DFT results

According to PET-OMat-S (machine-learned potential), Rb2ZrI6 (Fm-3m) has a polycrystalline shear modulus in the Voigt-Reuss-Hill approximation of 4.70 GPa, a Hill Young's modulus E_H of 12.04 GPa, a stiffness matrix element C11 of 13.56 GPa, a stiffness matrix element C12 of 6.90 GPa, a stiffness matrix element C44 of 5.93 GPa and a Poisson's ratio (Voigt–Reuss–Hill average) of 0.280.
At the SevenNet-l3i5 (machine-learned potential) level, Cu2AlGaO4 (P2/m) (1 + 1 superlattice) shows a bulk modulus B_0 of 158 GPa.
At the HSE06 level, HfBi₂ (P4/nmm, No. 129) shows a bulk modulus B_0 of 81 GPa.
At the rev-vdW-DF2 level, ordered Cd₀.₅Hg₀.₅O (Pmma, No. 51) (1/1 superlattice) shows a density of electronic states g(E) within roughly 0.4 eV on either side of the Fermi level of 0.191 states/eV per atom.